Calculated properties

Within r²SCAN+D4, germanium(II) iodide [R-3m, #166] is found to have a formation energy per atom of -0.30 eV per atom. As measured, GeI2 (P-3m1) has a formation enthalpy of -88.002 kJ/mol (298 K).